Computed values

Sr6YAl(BO3)6 (3-2-12) [R-3, #148]
functional: G0W0 from r2SCAN, with the vacuum from r2SCAN
remark: about 2.4 eV less on a face of like energy
electron affinity by G0W0: 0.24 eV
ionisation energy by G0W0 at the most stable face: 8.22 eV

Cu6ZnGa3 intermetallic [P21/m, #11]
functional: DFT (r2SCAN)
formation energy: -0.1 eV per atom

Zn2SnGeN4 [Pmn21, #31]
functional: DFT (r2SCAN)
density: 6.36 g/cm³
energy above competing phases: 11 meV/atom
cohesive energy: 3.86 eV/atom

manganese vanadium oxide MnVO4 [Imma, #74], start: r²SCAN
functional: G0W0 from r2SCAN
band gap by G0W0 from r2SCAN: 2.04 eV
least direct gap within one spin by G0W0 from r2SCAN: 2.13 eV
splitting of the conduction edge between the spins by G0W0 from r2SCAN: 0.00 eV
splitting of the valence edge between the spins by G0W0 from r2SCAN: 0.00 eV